Q: What does HSE give for Sb at the P position in Y4PSe2S (P2/m) (1 in 4)?
A: The energy of substitution is 1.83 eV.

Task: estimate the MS-PBEl result for Sn at the Ge position in V7Ge (Pm-3) (1 in 4) (remark: doubtful: it includes the strain energy of another functional's geometry).
Answer: energy of substitution 1.14 eV

Q: What does PET-OMat-S (machine-learned potential) give for Ni at the Fe position (next to 4 Co and 4 Fe) in inverse Heusler Fe2CoGe (1 in 16)?
A: The energy of substitution is 0.38 eV.

Q: What does r²SCAN give for Ga substituting for Ir in Cr3Ir (Pm-3n) (1 in 8)?
A: The energy of substitution is 0.03 eV.